r2SCAN+rVV10 predicts that AlSn$_{5}$Co$_{6}$ [Cmmm, orthorhombic] (remark: doubtful: it includes the strain energy of another functional's geometry) has an energy of formation of 0.10 eV/atom.